Simulation summary

PBEsol (partly with r²SCAN force constants) + T-matrix predicts that Ni on a lattice site (NiC) in cubic diamond (C) (net charge: -1, number of unpaired electrons: 3) (remark: not checked against measurements; leaves out scattering by the defect's spin or reorientation; from a small supercell, whose images affect the defect strongly) has a ν_res, lowest resonant scattering frequency of phonons, sharp or broad, from phase shifts of 7.8 THz.

r²SCAN + Landauer transport gives Mo in fcc Rh (at the Σ3 (112)[1-10] STGB) (substituted for Rh, areal solute concentration 5.65 atoms/nm²) (remark: this method missed its lab check on pure metals' clean boundaries; the solute hardly binds there; the solute's site lies off the boundary plane; may not be converged) a segregation-induced change in GB specific resistance of 0.15 fΩ m², a resistance–area product (RA) of 0.518 fΩ m², an average electron reflection coefficient of 54.5 % and a G/A (Landauer) of 1.053 ×10¹⁵ S/m².

LC-ωPBE-D3(BJ)/SMD//B3LYP-D4 with no outer waters and a literature proton hydration energy predicts that the aqueous-phase deprotonation step [Pd(C2O4)(H2O)2] → [Pd(C2O4)(OH)(H2O)]⁻ + H⁺ (ligand, in any protonation state: oxalate) (remark: the same calculation in ωB97M-V/SMD missed its lab check; the method's mean absolute error on like measurements is 4.1 log units) has a −log K_a at 25 °C of 7.0.

HSE06 predicts that an Al atom occupying a Si lattice site neighboring an Al atom occupying a Si lattice site (AlSi–AlSi) in 3C-CSi (most stable geometry for each charge state) (remark: not checked against measurements) has a formation energy change ΔE_form of the defect in charge state 0 for a -1.5% hydrostatic change in cell volume of 159 meV, a formation energy change ΔE_form of the defect in charge state 0 for a +1.5% hydrostatic change in cell volume of -158 meV, a formation energy relative to the unstrained crystal at -2% biaxial strain in the (001) plane, most stable orientation, defect charge 0 of 63 meV, a formation energy relative to the unstrained crystal at +2% biaxial strain in the (001) plane, most stable orientation, defect charge 0 of -424 meV, a strain-induced shift in formation energy for the lowest-energy defect orientation, uniaxial stress along [110], -1% strain, q = 0 of -55 meV and a strain-induced shift in formation energy for the lowest-energy defect orientation, uniaxial stress along [110], +1% strain, q = 0 of -117 meV.

PBE0-D3(BJ) on r²SCAN+rVV10 geometries gives the reaction W-O + H2S → W-SH + H-O of one molecule with one W-O bond in amorphous-phase WO3 (attack on the W of an WO5 unit at one 1.94 Å bond chosen for a low saddle point, leaving O shared by 2 W with a bridging angle of 105°) (remark: barely checked against measurements; a learned potential made the glass; other bonds change too; its cells are open ones, with large voids; probably about 0.2 eV too low, to judge by coupled cluster on molecules; the search is unsure in glasses with a metal; the attacked bond doesn't fully break; counted from a lower form of the glass) a reaction barrier measured from the free molecule and the empty glass of -0.22 eV.

harmonic transition-state theory on RPBE//rev-vdW-DF2 predicts that the reaction Si2Cl6* → 2 SiCl3* on Ni-terminated δ-Ni2Si(100) (axes b < a < c) precovered with 1.9 PF3 per nm² (surface cell area 1.05 nm²) (remark: close to its periodic image, so may depend on the cell's size; only an estimate, as no saddle converged) has a log10 of the reverse rate constant in s⁻¹ at 300 °C, per site at unit coverages of -16.3.

LAK on r²SCAN geometries gives an O atom (bonded to 1 In and 3 Zn at 1.97 to 2.22 Å) in a-In-Zn-O (cation ratio In:Zn = 1:3) (defect-free quenched configuration #5) (remark: such values missed their lab check; a learned potential made the glass) a nuclear quadrupole coupling constant C_Q of ¹⁷O of -2.02 MHz.

r²SCAN predicts that substitutional carbon (C_O) with additional hydrogen near the a-Al2O3/a-In3GaZn2O8 heterointerface (at a depth of 2.3 Å in amorphous In3GaZn2O8 from interface 1) (remark: one site in one model; one charge is only metastable; the glass itself may hold the carrier; the passivant doesn't stay bonded at the defect; includes a wider rearrangement of the stack; an unsure charge correction; its depth differs with its charge; the same calculation in HSE06 missed its lab check) has a defect level (+7/+5) above E_V of a-In3GaZn2O8 of 1.43 eV.

LAK on r²SCAN geometries gives an O atom (bonded to 2 In and 1 Ga; 2.71 Å from the defect) at interstitial H (charge -1; as a hydroxyl; nearest metals Zn at 2.4 Å, In at 2.5 Å, Zn at 2.6 Å, Zn at 3.0 Å and In at 3.0 Å) in amorphous phase of In-Ga-Zn-O with 2:1:2 cation stoichiometry (remark: such values missed their lab check; a learned potential made the glass; it may ionize in a larger cell; metals trap two of the electrons, and in HSE06 such forms are almost never as stable as charge +1; includes a lasting rearrangement of the glass) a nuclear quadrupole coupling constant C_Q of ¹⁷O of 4.89 MHz.

r²SCAN on r²SCAN+rVV10 geometries predicts that one triplet O2 molecule in amorphous-phase GeS2 (lowest-energy interstitial site of one cell, centre 3.74 Å from the nearest pristine host atom, shortest contact with the host O···S 3.37 Å) (remark: not checked against measurements; a learned potential made the glass; the search can miss sites where the gas takes an electron or reacts) has a gas insertion energy E_ins (w.r.t. the free gas, negative for binding) of -0.09 eV.

transition-state theory with Eckart tunneling on PW6B95-D3(BJ)//ωB97X-D3(BJ) gives the gas-phase abstraction Ti(CH3)Cl3 + SiCl3 → Ti(CH3)Cl2 + SiCl4 (remark: not checked against measurements) a log10 of the high-pressure-limit rate constant (cm³ molecule⁻¹ s⁻¹) at 100 °C of -15.5, a log10 of the high-pressure-limit rate constant (cm³ molecule⁻¹ s⁻¹) at 200 °C of -15.6, a log10 of the high-pressure-limit rate constant (cm³ molecule⁻¹ s⁻¹) at 300 °C of -15.6 and a log10 of the high-pressure-limit rate constant (cm³ molecule⁻¹ s⁻¹) at 400 °C of -15.6.

r²SCAN predicts that AlCo in Pm-3m (stretched along [211], otherwise unconstrained) (remark: run without spin, though a magnetic state lies lower at the highest stress) has a minimum eigenvalue of the acoustic tensor at 15% tensile strain of 22.3 GPa.

HSE06 on r²SCAN geometries gives an O atom (bonded to 3 In; 2.84 Å from the defect) at an O vacancy holding one H (charge -1; as H on metal; the missing O was bonded to 1 In and 2 Ga; nearest metals Ga at 2.0 Å, Ga at 2.2 Å, In at 2.3 Å, In at 2.8 Å and In at 3.5 Å) in a-In-Ga-O (cation ratio In:Ga = 1:1) (remark: such values missed their lab check; a learned potential made the glass; metals trap two of the electrons, and in HSE06 such forms are almost never as stable as charge +1; includes a lasting rearrangement of the glass) a nuclear quadrupole coupling constant C_Q of ¹⁷O of 6.13 MHz.

r²SCAN ΔSCF on r²SCAN+rVV10 geometries gives a Zn atom (in CH3O3Zn; bonded to 2 O, and to 2 O of the surface) of the adsorbed product of the step O-ZnMe* + O3 → O-Zn(OOOMe)* (earlier: ZnMe2 binds at O-H and loses Me as CH4) on (101) surface of α-cristobalite SiO2 with a single-silanol density of 4.9 nm⁻² (coverage 0.61 × 10¹⁴ cm⁻²) (remark: its lab check passed, but had no case like this; its calibration, in a metal, may not carry over; the product may have lower forms) a Zn 2p3/2 binding energy (referenced to the vacuum level of the adsorbate-free surface, calibrated to one measured line) of 1028.23 eV.

rev-vdW-DF2 on r²SCAN+rVV10 geometries predicts that the reaction Ta-O + CH3OH → Ta-OCH3 + H-O of one molecule with one Ta-O bond in amorphous Ta2O5 (mean over 3 typical bonds) (remark: barely checked against measurements; a learned potential made the glass; probably about 0.2 eV too low, to judge by coupled cluster on molecules; the search is unsure in glasses with a metal; at some sites the attacked bond doesn't fully break; a higher saddle may lie on the way; the search may have missed a lower form; at some sites it includes a lasting rearrangement of the glass) has a reaction barrier measured from the free molecule and the empty glass of 2.10 eV.

PW6B95-D3(BJ)//ωB97X-D3(BJ) predicts that the reactant complex of the gas-phase protolysis TaH2Cp2I + HI → TaHCp2I2 + H2 (spin-zero state) (remark: not checked against measurements) has a relative enthalpy ΔH at 298 K (isolated reactants taken as zero) of -30.8 kJ/mol.

HSE06 + one-dimensional multiphonon theory predicts that a vacancy on the O sublattice neighboring an Al atom occupying a Ga lattice site (VO–AlGa) in beta-Ga2O3 in C2/m (Ga site with 6 O neighbours at a mean 2.00 Å and O site with 4 Ga neighbours at a mean 2.01 Å, magnetic moment 0 μ_B at q = +2 and 1 μ_B at q = +1, metastable configuration at q = +1) (remark: one charge is never the lowest (negative U); it has rearranged away from the named sites; the pair isn't bound at some charges; from an extrapolated curve; near or past the s-wave limit, so it only shows fast capture; such values missed their lab check badly, and real capture can be far faster) has a direct nonradiative multiphonon electron capture cross section at T = 300 K, initial charge state +2 of 2.4e-13 cm², a direct nonradiative multiphonon electron capture cross section at T = 150 K, initial charge state +2 of 1.1e-13 cm², a direct nonradiative multiphonon electron capture cross section at T = 450 K, initial charge state +2 of 3.5e-13 cm², an electron capture coefficient C_n at 300 K by direct multiphonon capture, initial charge state +2 of 5.4e-06 cm³/s and an activation energy of the electron capture cross-section near 300 K, charge state +2 of 0.03 eV.

ωB97M-V//ωB97X-D3(BJ) gives the gas-phase dissociative ionization e⁻ + Pt(CO)2(NCMe) → Pt(CO)2 + MeCN⁺ + 2 e⁻ (NCMe: acetonitrile) (remark: not checked against measurements) a 0 K thermochemical threshold energy of 12.29 eV.

HISS + one-dimensional multiphonon theory with HSE06 coupling predicts that Te on a lattice site neighboring Al on a lattice site (TeSi–AlSi) in Si (μ_tot(q = +1) = 0 μB, μ_tot(q = 0) = 1 μB) (remark: depends on the cell's size; from an extrapolated curve; other routes probably dominate; near or past the s-wave limit, so it only shows fast capture; such values missed their lab check badly, and real capture can be far faster) has a direct nonradiative multiphonon electron capture cross section at T = 300 K, initial charge state +1 of 2.6e-13 cm².

PBEsol on rescaled r²SCAN geometries gives (100) cleavage through a layer of substitutional Ge on Cu sites in Cu in Fm-3m (3.92 Ge atoms/nm² (1 per 4 primitive surface cells), charge-neutral supercell, cleaved between atomic layers 1.79 Å apart) (remark: not checked against measurements) a change in work of separation per Ge solute atom vs. the undoped crystal, without surface relaxation of -0.65 eV, a critical stress σ_c for rigid cleavage, estimated at the r²SCAN peak-stress opening of 22.3 GPa and a relative change in peak traction compared with the pure crystal, estimated at the r2SCAN peak opening of -10.6 %.

r²SCAN with half a core hole gives an O atom (of a hydroxyl; neighbours Ga at 1.88 Å (which has 5 O), Ga at 1.88 Å (4 O); H at 0.971 Å; 0.97 Å from the defect) at interstitial H (charge +1; as a hydroxyl; nearest metals Ga at 2.4 Å, Ga at 2.5 Å, Ga at 2.7 Å, Ga at 2.7 Å and In at 3.5 Å) in a-In-Ga-O (cation ratio In:Ga = 1:5) (broadening = 1 eV, energy calibrated to expt. ZnO peak) (remark: such values missed their lab check; a learned potential made the glass; includes a lasting rearrangement of the glass) an oxygen K-edge photoabsorption onset (defined by σ reaching 0.25 Mb) of 535.27 eV, a centroid energy of the O K-edge absorption spectrum between 528 and 548 eV of 540.63 eV and a photon energy hν of the single maximum in the O K-edge photoabsorption cross-section of 539.8 eV.

one-shot HSE06 on r²SCAN+rVV10 orbitals and geometries predicts that a substrate-free Hf0.5Zr0.5O2 film with a thickness of 5 cation layers, cut parallel to the (111) plane of the polar Pca21 crystal (P along c, Hf and Zr ordered on alternate planes, F substituted for 4 O per 45 Å² on each face, 2 F per O removed) (remark: not checked against measurements) has an ionisation energy minus that of the adsorbate-free film (taken from the bulk valence band edge, mean of both sides) of 1.48 eV.

r²SCAN gives wurtzite ZnO with 4.17% Mn on the cation sublattice (stress-free, Zn46Mn2O48 SQS supercell, one configuration) (remark: not checked against measurements; the gap is narrow, which makes responses unsure) a static dielectric constant perpendicular to c at fixed strain of 9.08 and an ε_∥(0) for E ∥ c at fixed strain of 9.90.

r²SCAN on HSE06 geometries predicts that a vacancy on the O sublattice neighboring a Zr atom occupying a Hf lattice site (VO–ZrHf) in baddeleyite-type HfO2 (charge -1, spin 1/2, on the O site with 4 Hf at a mean 2.20 Å, about C1 symmetry, nucleus: Hf with 7 O at 2.04 to 2.25 Å, 5.74 Å from the atom with the most spin) has a spin density integrated over the atom's Voronoi cell of 0.009 electrons.

LAK on r²SCAN geometries gives an In atom (bonded to 6 O; to 5 O without the defect; 2.66 Å from the defect) at an O vacancy (charge +2; the missing O was bonded to 2 In and 1 Ga; nearest metals In at 2.0 Å, Ga at 2.1 Å, In at 2.7 Å, Zn at 3.1 Å and Ga at 3.1 Å) in amorphous phase of In-Ga-Zn-O with 4:1:1 cation stoichiometry (remark: such values missed their lab check, which had only other elements; a learned potential made the glass) a ¹¹⁵In nuclear quadrupole coupling constant (C_Q) of -263 MHz.

r²SCAN+rVV10 on rev-vdW-DF2 geometries predicts that an ordered monolayer of the carboxylic acid C19H38O2 (R-COOH → RCOO* + ½ H2, R = octadecyl) on bare Ru(0001) (4.54 molecules per nm², 2 per cell) (remark: not checked against measurements) has a monolayer formation energy per molecule from the uncoated substrate and the vapor (negative values favorable) of -2.94 eV and a surface work function prior to functionalisation of 5.16 eV.

r²SCAN-D4/SMD//B3LYP-D4 gives the cleavage of the Si–Si bond in the Si cluster model SiH(SiH3)2-SiH3 by aqueous OH⁻ (with 6 extra explicit water molecules and 1 M etchant, via an associative route) (remark: this method missed its lab check; the change with temperature is unreliable) a log10 of the per-bond transition state theory rate in s⁻¹ at 80 °C in 1 M etchant of 1.3.

HSE06 ΔSCF gives an O atom (bonded to 2 Si at 1.57 to 1.76 Å with an angle of 133°; 2.3 Å from the defect's centre; 5.0 Å into the amorphous SiO2 from the interface) at interstitial H (charge -1; 4.7 Å into the amorphous SiO2 from the interface) in a stack of monoclinic HfO2(001) on amorphous SiO2 (remark: atoms' shifts narrowly missed their lab check; one small model of the interface) an O 1s binding energy shift with respect to the same atom without the defect of -2.74 eV.

PBEsol gives the band of the rock of CH2 bonded to C and N (mixed with the rock of CH3 bonded to C; the lower in wavenumber of 2 such; 2 modes per cell) at the reacting site before the step O-H* + O-SiH2(NEt2)* → (O)2SiH2* + HNEt2 (earlier: SiH2(NEt2)2 binds at O-H and loses NEt2 as HNEt2) on amorphous InGaZnO4 surface model (OH coverage = 6.9 nm⁻²) (cell area 1.2 nm²) (remark: such values missed their lab check in r2SCAN+rVV10; one small patch, and a learned potential made the glass) a mean harmonic wavenumber weighted by IR intensity of 762 1/cm.

RPBE//r²SCAN+rVV10 gives the reaction Zr* + 4 F* + 3 Si(CH3)3(OCH3)(g) → Zr vacancy + ZrF(OCH3)3(g) + 3 SiF(CH3)3(g) at a top Zr atom (originally bonded to 6 F) on amorphous ZrF4 (1.39 nm² cell) (remark: r2SCAN+rVV10 missed its lab check on which materials etch; one site of one small amorphous model) an energy change of the overall reaction per etched atom of 0.98 eV.

RPBE on r²SCAN+rVV10 geometries predicts that a shorted FeCAP made of (001)-oriented Pca21 ZrO2 and Mo(110) electrodes (8 cation planes thick, bcc Mo strained to fit the film, abrupt single-domain model, polarization counted from cubic fluorite, with 1 O removed for each outermost cation at its top interface, at the bottom electrode) (remark: the same calculation in r2SCAN+rVV10 missed its lab check; includes any change in the interface's bonding) has a change in electron Schottky barrier height on polarization reversal (P away from minus toward the electrode) of -0.10 eV.

r²SCAN with semicore states predicts that a Zn atom (bonded to 4 O at 1.93 to 2.09 Å) in a-Ga-Zn-O (cation ratio Ga:Zn = 1:2) (defect-free quenched configuration #5) (remark: such values missed their lab check; a learned potential made the glass) has a zinc-67 quadrupolar coupling C_Q of -23.5 MHz.